U2Ir2Ga (P4/mbm)
functional: DFT-PBEsol
mean atomic volume: 19 Å3/atom